Computed values

Crystal & Symmetry & Case & Method & Result \\
\hline
Co3Al4 & R-3m & - & r²SCAN & modulus of rigidity 93.6 GPa; Young's modulus 228 GPa; Poisson ratio 0.22; calculated density 5.32 g/cm^3; modulus of hydrostatic compression 134 GPa; universal anisotropy index A^U 0.14 \\
C4H4N2OS & P21/c & - & r2SCAN+rVV10 & heat of formation -0.25 eV/atom \\
NaLaNb2O7 & I-4m2 & - & r²SCAN & electron effective mass 0.57 m_e \\
KPbNiF6 & P312 & - & r2SCAN+U & magnitude of ms(Pb) with SOC 0.17 Bohr magnetons; magnitude of ms(Ni) with SOC 1.78 Bohr magnetons \\
KNpCl6 & R-3 & - & r2SCAN+rVV10 & average Bader charge of K 0.91 e; average Bader charge of Np 2.37 e; average Bader charge of Cl -0.55 e \\
YNi3Zn9 & C2/m & - & r²SCAN & Vzz(Y) 5.16 ×10²¹ V/m²; quadrupole asymmetry parameter for yttrium 0.49 \\
Sr2TiPt4Ge3 & P-4m2 & - & r²SCAN & modulus of rigidity 31.9 GPa; Young's modulus 87.6 GPa; Poisson ratio 0.37; calculated density 10.3 g/cm^3; modulus of hydrostatic compression 112 GPa; universal anisotropy index A^U 1.6 \\
Rb2Hg3Cl8 & C2/m & - & r2SCAN+rVV10 & theoretical lowest direct energy gap with spin–orbit effects 3.37 eV \\
RbCaRuCl6 & P312 & - & r2SCAN+rVV10 & mean local plus induced spin moment per Ru atom 1 Bohr magnetons \\
Ti2AsN & R3m & - & r²SCAN & real permittivity ε′ at 633 nm 2.8; imaginary part of the dielectric constant at a wavelength of 633 nm 21 \\
Na4GeO3 & Cc & - & r²SCAN & effective mass of holes in the b direction 1.2 m_e; hole effective mass mh* at 5° to the [101] axis 2.3 m_e; hole effective mass mh* at 6° to the [10−1] axis 6.9 m_e \\
Y2Ir2Ge & C2/c & 193Ir nuclear gamma resonance (NGR) spectrum & r²SCAN & δIS (Ir, rel. to Ir metal) 1.23 mm/s \\
Cs2PuSe3 & C2/c & - & r2SCAN+rVV10 & E_VBM − E_VBM(opposite spin) 0.52 eV; conduction band edge splitting ΔEc between spin channels 1.36 eV \\
MnPaGe2O8 & I-4m2 & - & r2SCAN+U & heat of formation -2.37 eV/atom \\
Ba4As3 & I-43d & - & r2SCAN+rVV10 & heat of formation -1.32 eV/atom \\
ScNi6Ga6 & Immm & - & r²SCAN & ħω_p 3.63 eV; √⟨v_F²⟩ 3.45 ×10⁵ m/s; bulk resistivity × electron mean free path 15.1 ×10⁻¹⁶ Ω m²; smallest intraband plasma frequency 2.58 eV; maximum Drude plasma frequency 4.98 eV; resistivity scaling figure of merit ρλ for the best axis 9.27 ×10⁻¹⁶ Ω m² \\